Calculated properties

compound  symmetry  system  functional  MLIP energy barrier for sodium migration via the vacancy mechanism [eV]
NaZnPO4  P21/c  ion: Na, by: vacancy, directions: 1  a learned potential (on structures that it relaxed and DFT didn't)  0.57